DFT results

A Zn atom (bonded to 3 O; 3.48 Å from the defect) at an O vacancy (charge +2; the missing O was bonded to 2 Ga and 1 Zn; nearest metals Ga at 2.1 Å, Zn at 2.6 Å, Zn at 3.0 Å, Ga at 3.3 Å and Zn at 3.4 Å) in amorphous ternary oxide containing gallium and zinc in a mole ratio of 1 to 5 was studied in LAK on r²SCAN geometries (remark: such values missed their lab check; a learned potential made the glass; the sign means little, as η is near 1), where its quadrupole coupling C_Q of ⁶⁷Zn equals 40.1 MHz. An In atom (bonded to 5 O; 3.97 Å from the defect) at interstitial H (charge -1; as H on metal; nearest metals Zn at 1.7 Å, Zn at 1.8 Å, Zn at 2.8 Å, Zn at 3.1 Å and In at 3.5 Å) in amorphous ternary oxide containing indium and zinc in a mole ratio of 1 to 1 was studied in LAK on r²SCAN geometries (remark: such values missed their lab check, which had only other elements; a learned potential made the glass; usually not the lowest form at this charge), where its quadrupole coupling C_Q of ¹¹⁵In equals 286 MHz. Within rev-vdW-DF2//r²SCAN+rVV10, the reaction O-SiH2(NMe2)* + H2O → O-SiH2(OH)* + HNMe2 (co-reactant's ligand exchange; following O-H* + SiH2(NMe2)2 → O-SiH2(NMe2)* + HNMe2; the grafted Si is bonded to one O of the surface) on α-cristobalite SiO2(101) with a single-silanol density of 4.9 nm⁻² (computational cell spanning 1.63 nm^2) (remark: not checked against measurements) is found to have an adsorption energy before reaction (negative if bound) of -0.65 eV, a reaction energy (from the separated reactants to the separated products) of 0.01 eV, a reaction energy (from the separated reactants to the separated products, at the best site found) of -0.38 eV, a reaction energy (from the separated reactants to the adsorbed products, before desorption) of -0.64 eV and a desorption energy of the gaseous product of 0.66 eV. H_i at the Al-terminated core of the 90° Shockley partial in aluminum arsenide (space group No. 216) (Burgers vector 1/6⟨112⟩, line along ⟨110⟩, glide plane (111), core structure: glide set, with the double-period reconstruction, one defect per 16.1 Å of line) was studied in HSE06 on r²SCAN geometries (remark: not checked against measurements), where its most stable charge state (at the core, Fermi level at mid-gap) equals 1 e, its most stable charge state (in the bulk, Fermi level at mid-gap) equals -1 e and its transition level above the bulk valence band (+1/-1, in the bulk) equals 1.04 eV. Within r²SCAN+rVV10 on rev-vdW-DF2 geometries, an ordered monolayer of the amine C10H6F17N (R-NH2 → RNH2*, R = 1H,1H,2H,2H-perfluorodecyl) on bare Ag(111) surface (remark: not checked against measurements; a small difference, which magnifies errors) is found to have a reaction energy per added molecule (on going from 2.32 to 2.78 per nm², negative if favourable) of -1.7 eV and a reaction energy per added molecule (on going from 2.78 to 3.47 per nm², negative if favourable) of -1.1 eV. oxygen interstitial near the heterointerface of an amorphous HfO2 film on amorphous Al2O3 (interface 2, 0.1 Å into a-Al2O3, bonds to 1 Al + 2 Hf + 1 O (q = 0) and to 1 Al + 2 Hf (q = -2)) was studied in hybrid DFT (HSE06) (remark: one site in one model; not converged with the cell's size; this method missed its lab check; includes rebonding), where its mass-weighted displacement ΔQ between the charge states (0/-2) equals 18.4 amu^½ Å. wz-ZnO alloyed with Se at an anion fraction of 8.33% (σ = 0, Zn48O44Se4 cell, uniform +P → layered hexagonal → −P switching) was studied in r²SCAN+rVV10, where its mean travel of the anions relative to the cations equals 1.283 Å and its effective charge of an anion over its travel equals -1.97 e. a polar tetragonal (P4mm) PbTiO3(001) slab between the (001) faces of two short-circuited iridium electrodes (16 cation planes thick, ending in TiO2 below and PbO above, fcc Ir strained to fit the film, abrupt single-domain model, at the top electrode) was studied in PBEsol on r²SCAN+rVV10 geometries (remark: the same calculation in r2SCAN+rVV10 missed its lab check; carriers spilled into the film in r2SCAN+rVV10, so barriers and fields reflect a pinned band edge, not the interface; includes any change in the interface's bonding), where its change in the electron barrier on polarization switching (pointing away from the electrode minus toward it) equals -0.21 eV. Within r²SCAN-D4//ωB97X-D3(BJ), the gas-phase addition WO2Cl2 + SiH3N(CH3)2 → WO(N(CH3)2)(SiH3O)Cl2 (remark: not checked against measurements) is found to have a reaction enthalpy at 298 K of -111.2 kJ/mol. Within DFT (r2SCAN), Ga on As's site near the interface of HfO2 on GaAs(110) (7.3 Å into the GaAs from interface 1, the upper (110) face of GaAs against HfO2, at a site bonded to 4 Ga) (remark: one site in one model; shallow levels aren't counted) is found to have a stable charge with the Fermi level at the VBM of GaAs of 0.00 e and a stable charge with the Fermi level at the CBM of GaAs of -2 e. Within r²SCAN ΔSCF on r²SCAN+rVV10 geometries, a Hf atom (bonded to 3 N and 5 C, and to F of the surface) of intact adsorbed HfCp(NMe2)3 on amorphous HfO2 surface at a coverage of 6.7 F atoms per nm² (surface concentration Γ = 0.84 nm⁻²) (remark: its lab check passed, but had no case like this; one small patch, and a learned potential made the glass; the surface is metastable, as it has a lower form; its calibration, in a metal, may not carry over; less sure for a transition metal in a compound) is found to have a core-level Hf 4f7/2 binding energy (from the vacuum level of the adsorbate-free surface, calibrated to one measured line) of 22.08 eV. Within r²SCAN+rVV10//rev-vdW-DF2, the reaction Ru(EtCp)(dmpd)* → Ru(cyclo[C(CH2CH3)CCHCHCH])(dmpd)* + H* on Ru(10-15) precovered with 11.8 H per nm² (1.69 nm² cell, dmpd: 2,4-dimethylpentadienyl) (remark: the same calculation in rev-vdW-DF2 missed its lab check on clean surfaces' barriers; the barrier may be far too high, as the path may not begin at the reactant's lowest pose) is found to have an activation barrier from the adsorbed reactant of 0.99 eV and an energy of the transition state relative to the gas-phase reactant of -2.31 eV. Within HSE06 (relaxed in HSE06), a substitutional fluorine impurity (F_O) in an amorphous oxide of In and Zn in the atomic ratio 1:3 (site-averaged) (remark: a learned potential made the glass; not checked against measurements; some sites trap no further electrons; some of its traps are shallow in r2SCAN, and may ionise in a larger cell) is found to have a transition level below conduction band (+1/-1) of -1.30 eV. Within PBEsol on r²SCAN geometries, Ga impurity in tantalum hemicarbide (space group No. 164) (element-rich limits at μi = μi(pure element) or where a vacancy formation energy reaches zero, other compounds neglected) (remark: not checked against measurements) is found to have an equilibrium activation energy of diffusion as an interstitial, from its most stable site (Ta-rich) of 5.43 eV and an equilibrium activation energy of diffusion as an interstitial, from its most stable site (C-rich) of 6.43 eV. Within hybrid DFT (HSE06), Ga on Zr's site next to Ge on Zr's site in monoclinic ZrO2 (space group P21/c) (charge 0, spin 1/2, about C1 symmetry, nucleus: Ga with 4 O at 1.89 to 1.94 Å, part of the defect, 2.46 Å from the atom with the most spin) (remark: a lower, rearranged state exists; the isotropic part lacks core polarization) is found to have a principal ⁶⁹Ga hyperfine value (smallest in size) of -65.7 MHz, a principal ⁶⁹Ga hyperfine value (middle in size) of -67.3 MHz and a principal ⁶⁹Ga hyperfine value (largest in size) of -72.0 MHz. SiCl4 adsorbed on Si-terminated CoSi2(111) precovered with 5.4 Co per nm² (1.12 nm² cell) was studied in rev-vdW-DF2, where its shortest bond from adsorbate Cl to surface Co equals 2.36 Å and its longest Cl-Si bond length within the adsorbate equals 2.07 Å.